* MoO2I2* dissociation to MoO2I* + I* on B/Mo(321) with 16.2 B atoms/nm², A = 1.11 nm²: optB88-vdW//rev-vdW-DF2 (remark: the same calculation in rev-vdW-DF2 missed its lab check on clean surfaces' barriers; the search may have missed a lower arrangement of the layer; no saddle was found on the path) maximum energy along the proposed reaction path, relative to the gas-phase reactant -3.60 eV, gas-referenced peak energy of the proposed pathway relative to that on the bare surface 3.10 eV